{"compound": "MgB2C2", "space_group": "#58", "method": "r2SCAN", "volumetric mass density [g/cc]": 2.53, "E_compound − E_competing phases [meV per atom]": -113, "energy of cohesion [eV per atom]": 6.09}
{"compound": "HoCoGe3", "space_group": "#65", "method": "r2SCAN", "volumetric mass density [g/cc]": 8.31, "E_compound − E_competing phases [meV per atom]": 0, "total DOS at the Fermi energy [per eV per atom]": 0.52}
{"compound": "HfTiN2", "space_group": "P4/mmm", "method": "r2SCAN", "volumetric mass density [g/cc]": 9.90, "E_compound − E_competing phases [meV per atom]": 46, "energy of cohesion [eV per atom]": 7.04, "total DOS at the Fermi energy [per eV per atom]": 0.40}
{"compound": "orthorhombic silicon diarsenide", "space_group": "#55", "method": "r2SCAN+rVV10", "volumetric mass density [g/cc]": 4.25, "E_compound − E_competing phases [meV per atom]": -28, "energy of cohesion [eV per atom]": 3.75, "measured": "density 4.3 g/cm³"}
{"compound": "YMgCu4", "space_group": "#216", "method": "r2SCAN", "volumetric mass density [g/cc]": 6.62, "E_compound − E_competing phases [meV per atom]": -33, "energy of cohesion [eV per atom]": 3.79, "total DOS at the Fermi energy [per eV per atom]": 0.39}
{"compound": "Y2AsS", "space_group": "#166", "method": "r2SCAN", "volumetric mass density [g/cc]": 5.16, "E_compound − E_competing phases [meV per atom]": 2, "energy of cohesion [eV per atom]": 5.59, "total DOS at the Fermi energy [per eV per atom]": 0.30}
{"compound": "Ag2HgGeTe3Se", "space_group": "#8", "method": "r2SCAN+rVV10", "volumetric mass density [g/cc]": 6.60, "E_compound − E_competing phases [meV per atom]": 27, "energy of cohesion [eV per atom]": 2.79}
{"compound": "Fe2NiB", "space_group": "Pnma", "method": "r2SCAN", "volumetric mass density [g/cc]": 7.70, "E_compound − E_competing phases [meV per atom]": 72, "energy of cohesion [eV per atom]": 5.19, "total DOS at the Fermi energy [per eV per atom]": 0.50}